HfZr2N (Cmc21)
functional: LDA
density of states within about 0.2 eV of the Fermi level: 0.682 states/eV per atom

Fe2CoB2 (P4/mbm)
functional: HISS
density of states within about 0.2 eV of the Fermi level: 0.188 states/eV per atom
spin polarisation near the Fermi level: -27.43 %
largest spin moment on one atom: 2.683 μB

Cu2Ga2Sn (P-3m1), in the Rh2Ga2Sn lattice
functional: SG4
density of states within about 0.2 eV of the Fermi level: 0.343 states/eV per atom

V5In (Cmmm)
functional: GGA-PBEsol
density of states within about 0.2 eV of the Fermi level: 0.805 states/eV per atom
shear modulus (Hill average): 74.93 GPa
Young's modulus (Hill average): 196.4 GPa
Poisson's ratio (Hill average): 0.311
longitudinal speed of sound in a polycrystal: 6.145 km/s
transverse speed of sound in a polycrystal: 3.220 km/s

MoTiS2Te2 (P-6m2)
functional: LDA
density of states within about 0.2 eV of the Fermi level: 0.780 states/eV per atom
spin polarisation near the Fermi level: 10.92 %
largest spin moment on one atom: 0.096 μB

KCoSe2 (C2/c)
functional: vdW-DF-C09
remark: not the ground state
density of states within about 0.2 eV of the Fermi level: 0.903 states/eV per atom
largest spin moment on one atom: 0.679 μB

B2 CoFe, ε = +1.6% along [001], all other strain components zero
functional: rVV10
density of states within about 0.2 eV of the Fermi level: 0.810 states/eV per atom
mean Fermi velocity: 3.678 10⁵ m/s
spin polarisation near the Fermi level: -60.64 %
largest spin moment on one atom: 2.801 μB
magnetocrystalline anisotropy (positive for an easy axis): 0.018 meV/atom
magnetocrystalline anisotropy per volume (positive for an easy axis): 0.247 MJ/m³
measured: unstrained Fe0.5Co0.5 (alloy): magnetic anisotropy constant -0.0068 MJ/m³ (293 K, K1); unstrained CoFe (Pm-3m): ordered moment 2.9 μB (for Fe, ordered alloy, neutron diffraction and magnetometer)

V5Zn2Al (I4/mmm)
functional: r²SCAN+SOC
density of states within about 0.2 eV of the Fermi level: 0.794 states/eV per atom

VCo3Ni2 (C2/m)
functional: GGA-PBEsol
remark: doubtful
density of states within about 0.2 eV of the Fermi level: 1.230 states/eV per atom
spin polarisation near the Fermi level: -42.51 %
largest spin moment on one atom: 1.078 μB

SnSb2Se2Te2 (I-4m2)
functional: WC
remark: doubtful
density of states within about 0.2 eV of the Fermi level: 0.342 states/eV per atom

BaIn4As2 (C2/m)
functional: HSE06
density of states within about 0.2 eV of the Fermi level: 0.330 states/eV per atom

Lu2Cr2C3 (C2/m), +0.8% isotropic strain within the (100) plane
functional: GGA-PBEsol
remark: doubtful: the average over energy may be far from the value at the Fermi level itself, and can even change the other way
density of states within about 0.2 eV of the Fermi level: 0.594 states/eV per atom